First-principles data

Q: What does r²SCAN give for diffusion of the substitutional Cl–V_Al complex along the [11̄0]-axis Σ3 (111) symmetric tilt grain boundary of RhAl (CsCl type) (remark: not checked against measurements)?
A: The segregation energy relative to the same defect in bulk RhAl (negative = favourable) is -1.87 eV.